TaCl5 adsorbed on Al-terminated Al3Ta(110) precovered with 17.9 Ta per nm², 1.4 nm² cell
functional: RPBE//rev-vdW-DF2
remark: the same calculation in rev-vdW-DF2 missed its lab check on clean surfaces; an adsorbed state may be short-lived; it may split as it lands
adsorption energy (negative if bound): -4.89 eV
change in adsorption energy from the clean surface (positive if weaker): -3.96 eV

pyridine adsorbed on GaN(10-10), with one F on each top Ga and one H on each top N, coverage 1.01 per nm², intact
functional: HSE06-D3//r²SCAN+rVV10
remark: not checked against measurements
adsorption energy (negative if bound): -0.80 eV

CO adsorbed on bare diamond(100), with symmetric dimers (2×1), coverage 0.99 per nm², intact
functional: ωB97M-V//r²SCAN+rVV10
remark: the same calculation in r2SCAN+rVV10 missed its lab check
adsorption energy (negative if bound): -1.13 eV

H2 on Si-terminated MnP-type RhSi(011) (cell axes b < a < c) pre-covered with 15.2 H/nm², 1.58 nm² cell
functional: RPBE//rev-vdW-DF2
remark: the same calculation in rev-vdW-DF2 missed its lab check on clean surfaces
adsorption energy (negative if bound): 0.02 eV
change in adsorption energy from the clean surface (positive if weaker): 0.01 eV

CHF3/Si(111):CH3, with each top-layer Si bonded to a single CH3, coverage 0.87 per nm², intact
functional: rev-vdW-DF2//r²SCAN+rVV10
remark: not checked against measurements
adsorption energy (negative if bound): -0.13 eV

acetic acid adsorbed on fluorinated MgO(111), with 13.1 bridging F per nm², coverage 1.09 per nm², intact
functional: rev-vdW-DF2//r²SCAN+rVV10
remark: not checked against measurements
adsorption energy (negative if bound): -0.23 eV

OH/fluorinated rutile-GeO2(110) (F_t 5.6 nm⁻², F_br 5.6 nm⁻²), coverage 0.93 per nm², intact
functional: ωB97M-V//r²SCAN+rVV10
remark: not checked against measurements; depends on the slab's thickness
adsorption energy (negative if bound): -0.29 eV

SiF4(ads) on Pt(111)
functional: RPBE//rev-vdW-DF2
remark: the same calculation in rev-vdW-DF2 missed its lab check
adsorption energy (negative if bound): 0.13 eV
formation energy (against HF(g), SiH4(g) and H2(g)): -4.51 eV